When a neutral Zr vacancy (site 3 of 3) in Zr5TiZn6 (Cmmm) (36-atom cell, from the pure elements) is calculated with DFT-HSE06 (remark: doubtful: it includes the strain energy of another functional's geometry), the energy of formation is 2.18 eV.

When In substituting for Sn (site 5 of 6) in Sn3Ge3Si (Cm) (1 in 18) is calculated with PBEsol+D3(BJ) (remark: doubtful: it includes the strain energy of another functional's geometry), the substitution energy E<sub>sub</sub> is 0.23 eV.

When Co<sub>2</sub>Hf<sub>2</sub>Ir (P4/mbm) is calculated with PET-OMat-S (machine-learned potential), the elastic stiffness c44 is 69.60 GPa, the Poisson's ratio (Hill) is 0.360, the longitudinal sound velocity v<sub>l</sub> (polycrystalline) is 4.236 km s⁻¹, the polycrystalline transverse sound velocity is 1.984 km s⁻¹ and the Debye characteristic temperature from elastic data is 268.0 K.

When the (11-20) surface of Mg2NiSi (P63/mmc) (8.2 Å film) is calculated with MS-PBEl, the work function φ is 3.97 eV.

We ran DFT-r2SCAN on BrO<sub>4</sub>Y<sub>3</sub> (Cmcm) and found that its theoretical widest band gap in the vicinity of the Fermi level is 4.966 eV and its theoretical HOMO-LUMO gap is 4.966 eV.

We ran WC on the (100) surface of Cd3SSeTe (Imm2) (8.7 Å film) (remark: doubtful: it includes the strain energy of another functional's geometry) and found that its γ<sub>surf</sub> is 0.30 J m-2.

We ran DFT-PBEsol on a (001)-oriented slab of LuVO<sub>4</sub> (lutetium orthovanadate) (roughly 8 angstroms thick, using the ordered phase's crystallographic axes) and found that its electron affinity χ is 4.93 eV.

We ran DFT-r2SCAN on In<sub>3</sub>MgPd<sub>4</sub> (I4/mmm) and found that its DOS within ~0.4 eV of E<sub>F</sub> is 0.326 states/eV per atom.

We ran r²SCAN+SOC on a V<sub>Ca</sub><sup>×</sup> center in BaCaGa<sub>2</sub>Pt<sub>2</sub> (P-3m1) (24-site supercell, all Δμ = 0 relative to the elemental phases) and found that its energy of formation is 3.00 eV.

We ran optB88-vdW on Hf4PtPd (P4/mmm) and found that its DOS within ~0.4 eV of E<sub>F</sub> is 0.605 states/eV per atom.

When SSb<sub>4</sub>Te<sub>5</sub> (C2/m) is calculated with HLE16, the CBM effective mass is 0.16 m₀.

When IrTa (Pmma) is calculated with HISS, the DOS within ~0.4 eV of E<sub>F</sub> is 0.572 states/eV per atom.

We ran DFT-r2SCAN on BPSi<sub>2</sub> (I-42d) and found that its E<sub>f</sub> is -0.21 eV/atom.

When Co<sub>4</sub>GaMn<sub>3</sub> (I4/mmm) is calculated with HSEsol, the DOS within ~0.2 eV of E<sub>F</sub> is 0.309 states/eV per atom, the electron spin polarization in an energy window around E<sub>F</sub> is -23.19 % and the maximum spin magnetic moment on a single atom is 3.614 μ_B.

We ran DFT-PBEsol on a (110) slab of Ga<sub>2</sub>Mg<sub>4</sub>N (I4<sub>1</sub>/amd) (t<sub>film</sub> = 7.5 Å) and found that its γ<sub>surf</sub> is 1.25 J m-2.

We ran optB88-vdW on the (110) surface of Cr2Co (I4/mmm) (8.5 Å film) and found that its theoretical band-gap energy is 0.00 eV.

We ran DFT-PBEsol on Co<sub>5</sub>TaTi<sub>6</sub> (Immm) and found that its E<sub>f</sub> is -0.31 eV/atom.

We ran DFT-r2SCAN on the (100) surface of BaAg3In (I4mm) (7.5 Å film) and found that its nearest-neighbor distance averaged over all atoms is 2.879 Å, its height difference between the highest and lowest nuclei in the film is 5.359 Å and its shortest interatomic distance is 2.706 Å.

When a (11-20) slab of BaGaIrSr (R3m) (t<sub>film</sub> = 8.7 Å) is calculated with MS1 (remark: doubtful: it includes the strain energy of another functional's geometry), the γ<sub>surf</sub> is 0.58 J m-2.

We ran DFT (LDA) on AlGaNi<sub>2</sub>Zr<sub>8</sub> (P422) and found that its theoretical band-gap energy is 0.00 eV.

We ran DFT-HSE06 on a (10-10) slab of In<sub>3</sub>Pd<sub>2</sub>PtY<sub>3</sub> (P-62m) (t<sub>film</sub> = 19.7 Å) and found that its work function φ is 3.36 eV.

We ran DFT (LDA) on a (100) slab of Ag<sub>2</sub>CuInS<sub>4</sub> (I-4) (t<sub>film</sub> = 5.6 Å) and found that its theoretical band-gap energy is 0.93 eV.

We ran DFT-r2SCAN on Mo<sub>2</sub>SSe<sub>7</sub>TiW (P1) (intermediate defect pair) (remark: doubtful: it includes the strain energy of another functional's geometry) and found that its E<sub>int</sub> of the pair (< 0 for attraction) is 0.068 eV.

When an As<sub>Se</sub> center (site 1 of 4) in 6R-tantalum diselenide (site fraction 1/16) is calculated with r²SCAN+D3(BJ) (remark: doubtful: the cells may differ in a second way, such as a distortion that only some of them made, so their differences needn't come from the stated change), the DOS within ~0.4 eV of E<sub>F</sub> is 0.494 states/eV per atom.